First-principles data

| Crystal | Symmetry | Case | Method | Remark | Result |
|---|---|---|---|---|---|
| amorphous In-Zn oxide (In:Zn = 5:1) | - | In atom (neighbours O at 2.06, 2.11, 2.13 and 2.17 Å; H at 1.89 Å; nearest metal Zn at 2.99 Å; 1.89 Å from the defect) at an O vacancy holding one H (charge +1; as H on metal; the missing O was bonded to 3 In and 1 Zn; nearest metals In at 2.1 Å, In at 2.2 Å, In at 2.6 Å, Zn at 3.3 Å and In at 3.4 Å) | HSE06 ΔSCF on r2SCAN geometries | not checked against measurements; a learned potential made the glass; without the cell's charged background, about 0.2 eV higher per unit of positive charge | indium 3d core-level binding energy minus its mean value in the film without defects 0.20 eV |
| amorphous In-Ga oxide (In:Ga = 1:5) | - | metal with a share of the trapped electrons at interstitial H (charge -1; with two electrons trapped on metals) | HSE06 ΔSCF on r2SCAN geometries | not checked against measurements; a learned potential made the glass; without the cell's charged background, about 0.2 eV higher per unit of positive charge; some sites may ionize in a larger cell; most sites include a lasting rearrangement of the glass; most sites are probably less stable than at charge +1 | In 3d binding energy minus its mean value in the defect-free film (averaged over 23 In sites) -0.49 eV; min. ΔBE(In 3d) (23 In sites, vs. mean In BE of the defect-free film) -0.99 eV; highest indium 3d binding-energy shift among the 23 sites occupied by indium, with that element's mean in the defect-free film taken as zero -0.10 eV; In 3d XPS binding-energy shift from the element's average in the defect-free film (mean over the 3 sites 3-fold coordinated by O) -0.50 eV; In 3d XPS binding-energy shift from the element's average in the defect-free film (mean over the 16 sites 4-fold coordinated by O) -0.52 eV; In 3d XPS binding-energy shift from the element's average in the defect-free film (mean over the 4 sites 5-fold coordinated by O) -0.38 eV |
| amorphous Al2O3 on amorphous InGaZnO4 | - | In atom (bonded to 4 O at 2.12 to 2.16 Å and 1 S at 2.55 Å; bonded to the added S; 0.7 Å into the amorphous Al2O3 from the interface) at an O vacancy with added S (charge 0; 1.6 Å into the amorphous InGaZnO4 from the interface) in a stack | PBEsol ΔSCF on HSE06 geometries | atoms' shifts narrowly missed their lab check; one small model of the interface | ΔBE (In 3d, same atom, with defect minus without) 0.01 eV; initial-state contribution to the In 3d core-level shift relative to the same atom without the defect 0.17 eV; final-state relaxation contribution to the In 3d BE shift vs. the same atom with no defect -0.16 eV |
| amorphous InGaZnO_x (In/Ga/Zn molar ratio 3/2/1) | - | In atom (neighbours O at 2.05, 2.10, 2.15, 2.17, 2.18 and 2.47 Å; nearest metal Ga at 3.20 Å; 3.32 Å from the defect) at interstitial H (charge +1; as a hydroxyl; nearest metals Ga at 2.4 Å, In at 2.6 Å, Ga at 2.7 Å, Ga at 2.7 Å and In at 3.2 Å) | r2SCAN ΔSCF | not checked against measurements; a learned potential made the glass; without the cell's charged background, about 0.2 eV higher per unit of positive charge | indium 3d core-level binding energy minus its mean value in the film without defects -0.26 eV |
| amorphous SiO2 on amorphous InGaZnO4 | - | In atom (bonded to 3 O at 2.00 to 2.27 Å and 1 N at 2.09 Å; bonded to the added N; 0.1 Å into the amorphous SiO2 from the interface) at an O vacancy with added N (charge -1; 1.3 Å into the amorphous InGaZnO4 from the interface) in a stack | HSE06 ΔSCF | atoms' shifts narrowly missed their lab check; one small model of the interface | ΔBE (In 3d, same atom, with defect minus without) -0.55 eV |
| amorphous-Al2O3/bixbyite-In2O3(001) stack | - | In atom (bonded to 4 O at 2.15 to 2.27 Å and 1 In at 2.82 Å; 2.2 Å from the defect's centre; 1.3 Å into the bixbyite In2O3 from the interface) at an O vacancy (charge 0; 0.1 Å into the amorphous Al2O3 from the interface) in a stack | r2SCAN ΔSCF on HSE06 geometries | atoms' shifts narrowly missed their lab check; one small model of the interface; includes a wider rearrangement of the stack | core-level In 3d binding-energy shift (relative to the mean line inside the bixbyite In2O3 without the defect) -0.08 eV |
| amorphous In-Ga-Zn oxide (In:Ga:Zn = 4:1:1) | - | In atom (with a share of the trapped electrons; neighbours O at 2.05, 2.19, 2.28 and 2.47 Å; nearest metal In at 2.89 Å; 5.79 Å from the defect) at interstitial H (charge -1; as a hydroxyl; nearest metals In at 2.6 Å, In at 2.7 Å, In at 2.8 Å, Zn at 3.2 Å and In at 3.2 Å) | LAK ΔSCF on r2SCAN geometries | not checked against measurements; a learned potential made the glass; it may ionize in a larger cell; metals trap two of the electrons, and in HSE06 such forms are almost never as stable as charge +1; without the cell's charged background, about 0.2 eV higher per unit of positive charge | indium 3d core-level binding energy minus its mean value in the film without defects -0.72 eV |
| amorphous InGaZnO_x (In/Ga/Zn molar ratio 2/3/1) | - | In atom (neighbours O at 2.05, 2.05, 2.14, 2.27 and 2.50 Å; nearest metal Ga at 3.12 Å; 2.28 Å from the defect) at an O vacancy (charge +2; the missing O was bonded to 2 In, 1 Ga and 1 Zn; nearest metals In at 2.3 Å, In at 2.6 Å, Zn at 2.7 Å, Ga at 2.7 Å and In at 3.4 Å) | HSE06 ΔSCF on r2SCAN geometries | not checked against measurements; a learned potential made the glass; without the cell's charged background, about 0.2 eV higher per unit of positive charge | indium 3d core-level binding energy minus its mean value in the film without defects 1.02 eV |
| cubic InP | F-43m, no. 216 | antisite phosphorus on the indium sublattice adjacent to a selenium substitutional on phosphorus, charge +1, atom: In with 3 P at 2.52 to 2.55 Å and 1 Se at 2.62 Å, 2.6 Å from the defect | HSE06 ΔSCF on r2SCAN geometries | such values missed their lab check, which had only other elements; one k-point can split like atoms by about 0.3 eV | In 3d core-level shift (CLS) referenced to the ideal bulk crystal 0.30 eV |
| amorphous InGaZnO_x (In/Ga/Zn molar ratio 2/1/1) | - | In atom (with a share of the trapped electrons; neighbours O at 2.13, 2.15 and 2.16 Å; nearest metal Ga at 2.64 Å; 1.73 Å from the defect) at an O vacancy with one H 2.3 Å away (charge -1; as H on metal; the missing O was bonded to 1 In and 2 Ga; the metals nearest to the vacant site are Ga at 1.7 Å, In at 1.7 Å, Ga at 2.2 Å, Zn at 3.2 Å and In at 3.2 Å) | r2SCAN ΔSCF | not checked against measurements; a learned potential made the glass; it may ionize in a larger cell; metals trap two of the electrons, and in HSE06 such forms are almost never as stable as charge +1; without the cell's charged background, about 0.2 eV higher per unit of positive charge | indium 3d core-level binding energy minus its mean value in the film without defects -0.46 eV |
| amorphous In-Ga oxide (In:Ga = 1:2) | - | In atom (with a share of the trapped electrons; neighbours O at 2.13, 2.14, 2.22 and 2.25 Å; H at 2.33 Å; nearest metal Ga at 2.62 Å; 1.63 Å from the defect) at an O vacancy holding one H (charge -1; as H on metal; the missing O was bonded to 2 In and 1 Ga; nearest metals In at 1.6 Å, Ga at 1.8 Å, In at 2.5 Å, Ga at 3.1 Å and Ga at 3.3 Å) | LAK ΔSCF on r2SCAN geometries | not checked against measurements; a learned potential made the glass; metals trap two of the electrons, and in HSE06 such forms are almost never as stable as charge +1; without the cell's charged background, about 0.2 eV higher per unit of positive charge | indium 3d core-level binding energy minus its mean value in the film without defects -0.56 eV |
| amorphous In-Ga oxide (In:Ga = 3:1) | - | In atom (neighbours O at 2.05, 2.13, 2.21 and 2.33 Å; H at 1.79 Å; nearest metal In at 3.14 Å; 1.79 Å from the defect) at interstitial H (charge -1; as H on metal; nearest metals In at 1.8 Å, Ga at 2.1 Å, In at 2.7 Å, In at 2.9 Å and In at 3.3 Å) | LAK ΔSCF on r2SCAN geometries | not checked against measurements; a learned potential made the glass; usually not the lowest form at this charge; without the cell's charged background, about 0.2 eV higher per unit of positive charge | indium 3d core-level binding energy minus its mean value in the film without defects -0.22 eV |
| amorphous InGaZnO_x (In/Ga/Zn molar ratio 2/1/2) | - | In atom (neighbours O at 2.12, 2.18, 2.21, 2.23, 2.24 and 2.31 Å; nearest metal Ga at 3.11 Å), melt-quench model no. 6, without defects | HSE06 ΔSCF on r2SCAN geometries | not checked against measurements; a learned potential made the glass | indium 3d core-level binding energy minus its mean value in the film without defects 0.13 eV |
| amorphous indium-zinc oxide (2:1 In:Zn) | - | In atom (neighbours O at 2.10, 2.20, 2.25, 2.27 and 2.42 Å; H at 1.80 Å; nearest metal In at 3.02 Å; 1.8 Å from the defect) at interstitial H (charge -1; as H on metal; nearest metals In at 1.8 Å, In at 1.9 Å, Zn at 2.9 Å, In at 3.0 Å and In at 3.2 Å) | r2SCAN ΔSCF | not checked against measurements; a learned potential made the glass; usually not the lowest form at this charge; without the cell's charged background, about 0.2 eV higher per unit of positive charge | indium 3d core-level binding energy minus its mean value in the film without defects 0.20 eV |
| amorphous InGaZnO_x (In/Ga/Zn molar ratio 10/1/1) | - | In atom (with a share of the trapped electrons; neighbours O at 2.16, 2.17, 2.25, 2.30 and 2.39 Å; nearest metal In at 2.89 Å; 4.62 Å from the defect) at interstitial H (charge -1; as a hydroxyl; nearest metals Ga at 2.5 Å, In at 2.7 Å, In at 2.9 Å, In at 2.9 Å and In at 2.9 Å) | r2SCAN ΔSCF | not checked against measurements; a learned potential made the glass; metals trap two of the electrons, and in HSE06 such forms are almost never as stable as charge +1; without the cell's charged background, about 0.2 eV higher per unit of positive charge | indium 3d core-level binding energy minus its mean value in the film without defects -0.13 eV |
| amorphous InGaZnO_x (In/Ga/Zn molar ratio 3/1/1) | - | In atom (with a share of the trapped electrons; neighbours O at 2.15, 2.20, 2.24, 2.27 and 2.44 Å; nearest metal In at 2.93 Å; 1.95 Å from the defect) at an O vacancy (charge 0; the missing O was bonded to 3 In and 1 Zn; nearest metals In at 2.0 Å, In at 2.1 Å, Zn at 2.5 Å, In at 2.7 Å and Zn at 2.9 Å) | r2SCAN ΔSCF | not checked against measurements; a learned potential made the glass; it may ionize in a larger cell | indium 3d core-level binding energy minus its mean value in the film without defects -0.58 eV |
| amorphous indium-gallium oxide (1:1 In:Ga) | - | In atom (neighbours O at 2.15, 2.15, 2.16, 2.26, 2.30 and 2.37 Å; nearest metal Ga at 3.04 Å; 3.56 Å from the defect) at interstitial H (charge +1; as a hydroxyl; nearest metals Ga at 2.4 Å, Ga at 2.4 Å, In at 2.8 Å, In at 2.9 Å and Ga at 3.0 Å) | r2SCAN ΔSCF | not checked against measurements; a learned potential made the glass; includes a lasting rearrangement of the glass; without the cell's charged background, about 0.2 eV higher per unit of positive charge | indium 3d core-level binding energy minus its mean value in the film without defects 0.46 eV |
| amorphous InGaZnO_x (In/Ga/Zn molar ratio 3/1/2) | - | In atom (with a share of the trapped electrons; neighbours O at 2.12, 2.13, 2.14 and 2.29 Å; nearest metal Ga at 2.64 Å; 1.69 Å from the defect) at an O vacancy (charge 0; the missing O was bonded to 2 In, 1 Ga and 1 Zn; nearest metals In at 1.7 Å, Ga at 1.8 Å, In at 2.7 Å, Zn at 2.7 Å and Ga at 3.6 Å) | r2SCAN ΔSCF | not checked against measurements; a learned potential made the glass | indium 3d core-level binding energy minus its mean value in the film without defects -0.61 eV |
| amorphous In-Ga-Zn oxide (In:Ga:Zn = 1:2:1) | - | In atom (neighbours O at 2.09, 2.10, 2.12, 2.17, 2.21 and 2.22 Å; nearest metal Zn at 3.10 Å), defect-free, quenched sample 5 | r2SCAN ΔSCF | not checked against measurements; a learned potential made the glass | indium 3d core-level binding energy minus its mean value in the film without defects -0.42 eV |
| amorphous indium-zinc oxide (1:3 In:Zn) | - | In atom (with a share of the trapped electrons; neighbours O at 2.12, 2.16 and 2.18 Å; H at 2.01 Å; nearest metal Zn at 2.68 Å; 1.53 Å from the defect) at an O vacancy holding one H (charge -1; as H on metal; the missing O was bonded to 1 In and 3 Zn; nearest metals In at 1.5 Å, Zn at 1.8 Å, Zn at 1.9 Å, Zn at 2.2 Å and In at 3.3 Å) | HSE06 ΔSCF on r2SCAN geometries | not checked against measurements; a learned potential made the glass; it may ionize in a larger cell; metals trap two of the electrons, and in HSE06 such forms are almost never as stable as charge +1; without the cell's charged background, about 0.2 eV higher per unit of positive charge | indium 3d core-level binding energy minus its mean value in the film without defects -0.15 eV |
| amorphous indium-gallium oxide (2:1 In:Ga) | - | In atom (neighbours O at 2.07, 2.11, 2.15, 2.15 and 2.16 Å; nearest metal Ga at 3.03 Å; 2.21 Å from the defect) at an O vacancy (charge +2; the missing O was bonded to 4 In; nearest metals In at 2.2 Å, In at 2.4 Å, In at 2.6 Å, In at 2.7 Å and In at 3.5 Å) | r2SCAN ΔSCF | not checked against measurements; a learned potential made the glass; without the cell's charged background, about 0.2 eV higher per unit of positive charge | indium 3d core-level binding energy minus its mean value in the film without defects 0.14 eV |